Cl6 In1 Mg1 Mn1 (P312); MS-B86bl; magnetization M 0.46 μB per atom
Cu1 O2 Zn1 (P3m1), uniaxial strain ε = +2% along [1-100]; vdW-DF-cx; average DOS within approximately ±0.2 eV of the Fermi level 0.737 states/eV per atom; avg. Fermi velocity vF 2.026 10⁵ m/s; strain energy 1.378 meV/atom; stress along the uniaxial loading direction (positive for tension) 1.616 GPa